Crystal  Symmetry  Functional  Mean Si-site bond distance (CN = 5) [Å]
Si6S5  #12  PBEsol  2.460